## CaY2S3O [Cm]
r2SCAN meta-GGA results
mean radius of the first coordination shell around the yttrium site: 2.547 Å